Simulation summary

* wurtzite AlN, Cr<sub>Al</sub> center, charge 0, spin 3/2, about Cs symmetry, nucleus: Al with 4 N at 1.89 to 1.90 Å, 3.11 Å from the atom with the most spin, mean of 2 alike: PBEsol on HSE06 geometries (remark: the isotropic part lacks core polarization) isotropic hyperfine parameter a for ²⁷Al 7.58 MHz, b(²⁷Al) = (A<sub>∥</sub> − A<sub>iso</sub>)/2 0.76 MHz